Simulation summary

RPBE//rev-vdW-DF2 predicts that Mo(CH2CHCH2)Cp(CO)2 adsorbed on Mo(321) precovered with 1.8 (Cp) per nm² (1.67 nm² of surface per periodic cell) (remark: the same calculation in rev-vdW-DF2 missed its lab check on clean surfaces; an adsorbate's ring lies on the surface, and has nearly left its metal; it may split as it lands) has a surface binding energy of the adsorbate, E<sub>b</sub> (negative if bound) of -1.18 eV.

r2SCAN+rVV10//rev-vdW-DF2 gives the reaction SiH3CH3* → SiH2CH3* + H* on Ni/Si-terminated NiSi(111) precovered with 1.9 dmap per nm² (1.54 nm² cell, dmap: 1-dimethylamino-2-propoxide) (remark: the same calculation in rev-vdW-DF2 missed its lab check on clean surfaces' barriers; the layer has a lower arrangement that the search missed; the saddle has no imaginary mode on a rigid slab; the barrier may be too low, as DFT didn't follow the whole path; any barrier to entering the layer is left out; the top lies below the separated reactants or products) a TS energy vs. gas-phase reactant of -0.41 eV.

r2SCAN+rVV10 gives hexagonal 4H-SiC(11-20), initially bare, with H adsorbed at 14.9 per nm² (simulation cell with a 1.07 nm² cross-section parallel to the surface) a number of broken back bonds per cell of 0.

HSE06 on r2SCAN geometries gives an extra Ir atom in amorphous Si4O5N2 (charge -1, Fermi level at mid-gap, mean over cells' lowest sites) (remark: not checked against measurements; a learned potential made the glass) an incorporation energy relative to an isolated Ir atom of -3.54 eV.

DFT-r2SCAN predicts that a Ga atom (bonded to 4 O; to 5 O without the defect; 2.85 Å from the defect) at an O vacancy holding one H (charge -1; as H on metal; the missing O was bonded to 3 Ga; nearest metals Ga at 1.2 Å, Ga at 1.8 Å, Ga at 2.8 Å, Ga at 2.9 Å and Zn at 3.5 Å) in a-GaZnO (Ga:Zn = 2:1) (remark: such values missed their lab check; a learned potential made the glass; metals trap two of the electrons) has a ⁷¹Ga C_Q of 18.5 MHz and a η (EFG) of 0.64.

ωB97X-D3(BJ) gives the gas-phase protolysis NbH3Cp2 + HCOOH → NbH2(HCOO)Cp2 + H2 a Nb–H interatomic distance for the bond that reacts in the first reactant of 1.74 Å, a Mayer bond order of the reacting Nb-H bond in the first reactant of 0.85, a Nb partial charge in the first reactant (Hirshfeld scheme) of 0.41 e, a bond distance d(H–O) (reactant 2, reacting bond) of 0.97 Å and a Mayer bond order (MBO) of the reactive H–O bond in the second reactant of 0.95.

r2SCAN+rVV10//rev-vdW-DF2 predicts that the reaction SiH2I2* → SiH2I* + I* on Si-terminated C54-TiSi2(111) precovered with 3.9 (Cp) per nm² (1.82 nm² of surface per periodic cell) (remark: the same calculation in rev-vdW-DF2 missed its lab check on clean surfaces' barriers; the surface itself rearranges; the layer has a lower arrangement that the search missed; the barrier may be far too high, as the top wasn't joined to the reactant; no saddle, as the path falls straight to the products) has a proposed-path peak energy vs. separately adsorbed products of 0.63 eV.

r2SCAN+rVV10 predicts that the removal of one surface atom as TaF5(g) on TaN(100) slab (cubic polymorph), initially bare, with F surface coverage of 10.4 atoms per square nanometre (simulation cell with a 0.77 nm² cross-section parallel to the surface) (remark: not checked against measurements; an upper bound; r2SCAN+rVV10's magnetism here may be an artefact; the starting surface has a lower form) has an energy cost of removal at the easiest site found, with any ligands abstracted from the surface of 3.76 eV.

r2SCAN+rVV10 predicts that one V atom on a free-standing 1H-MoSe<sub>2</sub> sheet with an O impurity on one Se site of the upper surface (remark: not checked against measurements; a trap on the path costs more to leave; assumes that the spin changes freely) has a through-sheet diffusion barrier from above, starting at the landing site of 2.00 eV and an E<sub>b</sub>(bottom→top) through the sheet, referenced to the landing site of 1.55 eV.

r2SCAN+rVV10//rev-vdW-DF2 predicts that CH<sub>3</sub>OH on the (211) surface of iridium precovered with 9.1 CO species per nm² (1.09 nm² of surface per periodic cell) (remark: the same calculation in rev-vdW-DF2 missed its lab check on clean surfaces) has a surface binding energy of the adsorbate, E<sub>b</sub> (negative if bound) of -0.86 eV and a change in adsorption energy relative to the clean surface (positive = weaker binding) of 0.25 eV.

r2SCAN+rVV10 predicts that polar orthorhombic (Pca21) Hf<sub>0.75</sub>Zr<sub>0.25</sub>O<sub>2</sub> with Ge on 6.25% of the cation sites (cell and ions relaxed to zero stress, single Hf<sub>23</sub>Zr<sub>7</sub>Ge<sub>2</sub>O<sub>64</sub> SQS cell) (remark: not checked against measurements; uncertain, as one strain is very soft) has a K<sub>VRH</sub> of 196 GPa and a Hill average of the shear modulus, μ<sub>H</sub> of 101 GPa.

transition-state theory on rev-vdW-DF2//r2SCAN+rVV10 predicts that the reaction O-H* + CoCp(CO)2 → O-Co(CO)2* + CpH (first ligand exchange) on hydroxylated monoclinic HfO<sub>2</sub>(-111) surface with terminal and bridging OH densities of 2.3 and 2.3 nm⁻², respectively (cell cross-section 1.31 nm² parallel to the surface) (remark: r2SCAN+rVV10 missed its lab check on barriers; a spin crossing wasn't calculated; its electronic state is in doubt; the barrier may be largely the molecule's release from another site) has a log10 k<sub>ads</sub>→TS (k in s⁻¹) at 100 °C of -7.8, a log10 k<sub>ads</sub>→TS (k in s⁻¹) at 200 °C of -3.3, a log10 k<sub>ads</sub>→TS (k in s⁻¹) at 300 °C of -0.4 and a log10 k<sub>ads</sub>→TS (k in s⁻¹) at 400 °C of 1.7.